First-principles data

[a learned potential, Reuss's bound at 300 K, on a structure that the potential relaxed and DFT didn't] GdNdB2O6 (No. 11): MLIP-predicted bulk modulus (Reuss average) at room temperature = 118.7 GPa
[a learned potential, Reuss's bound at 300 K, on a structure that the potential relaxed and DFT didn't] NiVP (No. 189): MLIP-predicted bulk modulus (Reuss average) at room temperature = 198.6 GPa
[a learned potential, Reuss's bound at 300 K, on a structure that the potential relaxed and DFT didn't] HgHo (No. 221): MLIP-predicted bulk modulus (Reuss average) at room temperature = 73.2 GPa
[PET-OMat, Reuss's bound at 300 K, on a structure that the potential relaxed and DFT didn't] Ni3Lu2B6 (No. 65): MLIP-predicted bulk modulus (Reuss average) at room temperature = 188.4 GPa
[PET-OMat, Reuss's bound at 300 K (on a structure that the potential relaxed and DFT didn't)] PaRe2 (I41/amd): MLIP-predicted bulk modulus (Reuss average) at room temperature = 209 GPa
[a learned potential, Reuss's bound at 300 K, on a structure that the potential relaxed and DFT didn't] ZnAuTi6 (No. 225): MLIP-predicted bulk modulus (Reuss average) at room temperature = 119.8 GPa
[a learned potential, Reuss's bound at 300 K, on a structure that the potential relaxed and DFT didn't] monoclinic TiLi2O3: MLIP-predicted bulk modulus (Reuss average) at room temperature = 106.6 GPa
[a learned potential, Reuss's bound at 300 K, on a structure that the potential relaxed and DFT didn't] Ba4Au3 (I-43d): MLIP-predicted bulk modulus (Reuss average) at room temperature = 25.1 GPa
[a learned potential, Reuss's bound at 300 K, on a structure that the potential relaxed and DFT didn't] delafossite CrCuO2: MLIP-predicted bulk modulus (Reuss average) at room temperature = 158.6 GPa [observed: bulk modulus 156 GPa (delafossite, powder, 298 K, 3rd-order Birch-Murnaghan fit, high-pressure XRD)]
[a learned potential, Reuss's bound at 300 K, on a structure that the potential relaxed and DFT didn't] Cr2AlC MAX phase (P63/mmc): MLIP-predicted bulk modulus (Reuss average) at room temperature = 168.9 GPa [observed: bulk modulus 166 GPa (anvil cell compression)]
[a learned potential, Reuss's bound at 300 K, on a structure that the potential relaxed and DFT didn't] Ga5Zn6Y3 (No. 71): MLIP-predicted bulk modulus (Reuss average) at room temperature = 75.5 GPa
[a learned potential, Reuss's bound at 300 K, on a structure that the potential relaxed and DFT didn't] BaNaSi2O6 (No. 225): MLIP-predicted bulk modulus (Reuss average) at room temperature = 202.7 GPa